Calculated properties

compound	symmetry	case	theory	remark	result
Mg4Hf4Cu3AgZn4	P-43m	-	LDA	doubtful	electronic density of states near the Fermi level (within about 0.4 eV) 0.379 states/eV per atom
orthorhombic NiTiY	Pnma	-	r²SCAN	-	electronic density of states near the Fermi level (within about 0.4 eV) 0.906 states/eV per atom; modulus of rigidity (Hill average) 22.98 GPa; E_Hill 63.63 GPa; VRH Poisson's ratio 0.384; polycrystalline P-wave velocity 4.638 km/s; aggregate shear-wave velocity VS 2.011 km/s
tetragonal B3CNi8	P422	-	HISS	-	electronic density of states near the Fermi level (within about 0.4 eV) 0.326 states/eV per atom
monoclinic Ag4Nb	C2/m	on the lattice of VAg4	r²SCAN	-	electronic density of states near the Fermi level (within about 0.4 eV) 0.767 states/eV per atom
rhombohedral GdMg2Pt9	R-3m	-	HSE06	-	electronic density of states near the Fermi level (within about 0.4 eV) 0.484 states/eV per atom; spin polarisation near the Fermi level 0.96 %; max. atomic spin moment ms 6.889 μB
tetragonal Cu2O4Sc	I41/a	-	PBEsol+SOC	-	electronic density of states near the Fermi level (within about 0.4 eV) 0.417 states/eV per atom; max. atomic spin moment ms 0.208 μB; maximum absolute m_orb over all atomic sites 0.008 μB
SnGe3Si10	R3m	-	r²SCAN	-	electronic density of states near the Fermi level (within about 0.4 eV) 0.077 states/eV per atom
triclinic C20H20F6O4PS12	P-1	-0.75% uniaxial strain along [010]	r2SCAN+D3(BJ)	-	electronic density of states near the Fermi level (within about 0.4 eV) 0.067 states/eV per atom
rhombohedral GaMn3Se8V	R3m	-	PBEsol	doubtful	electronic density of states near the Fermi level (within about 0.4 eV) 0.460 states/eV per atom; spin polarisation near the Fermi level -32.20 %; max. atomic spin moment ms 2.097 μB
monoclinic CuO3Sn2	P21/m	-	rev-vdW-DF2	-	electronic density of states near the Fermi level (within about 0.4 eV) 0.240 states/eV per atom; spin polarisation near the Fermi level 7.55 %; max. atomic spin moment ms 0.128 μB
hexagonal B4CrFe	P6/mmm	-	PBEsol	-	electronic density of states near the Fermi level (within about 0.4 eV) 0.634 states/eV per atom; spin polarisation near the Fermi level 11.98 %; modulus of rigidity (Hill average) 151.6 GPa; E_Hill 383.9 GPa; c11 554.4 GPa; c12 195.5 GPa
tetragonal PdSb2Sc	P4/nmm	-	HSE12	-	electronic density of states near the Fermi level (within about 0.4 eV) 0.435 states/eV per atom